First-principles data

compound, symmetry, system, method, remark, result
RhPtGe2, Pmn21, "(010) surface, 11.1 Å film", DFT-LDA, -, theoretical band gap 0.00 eV
Po (polonium), "R-3m, #166", "(10-11)-oriented surface, film 13.1 angstroms in thickness", HSE12, -, work function 4.66 eV
delafossite AgInO2, R-3m, "W substituting for Ag, 1 in 7", HSE06 hybrid DFT, doubtful: it includes the strain energy of another functional's geometry, substitution energy 2.51 eV
NaFe2BiO6, R3, "neutral Bi vacancy, 40-atom cell, from the pure elements", HSE06 hybrid DFT, doubtful: it includes the strain energy of another functional's geometry, defect formation energy 7.10 eV
Y3Co2Sn3 (010), "C2/m, #12", film 8.6 angstroms in thickness, HSE12s, -, work function 4.30 eV
LaScC, "Pmmn, #59", "neutral C vacancy (V_C), 36-atom supercell, elemental reference states", MACE-MPA-0 (machine-learned potential), -, defect formation energy 1.42 eV
MoWNi4Si6, "Pm, #6", -, BLYP, -, volume 13.8 Å³/atom
Sc3AsTe, P21/m, "Bi substituting for Sc (12-fold site), 1 in 18", r2SCAN meta-GGA, -, substitution energy 0.70 eV